- CoS2O6F2 (P-3), neutral F vacancy, 33-atom cell, from the pure elements: rVV10 defect formation enthalpy ΔH_f 3.21 eV
- La4AsTe3 (R-3m), neutral Te vacancy (site 2 of 2), 32-atom cell: r2SCAN meta-GGA avg. 1NN radial relaxation around the defect (+ outward, − inward) -0.025 Å, maximum host-atom displacement 0.085 Å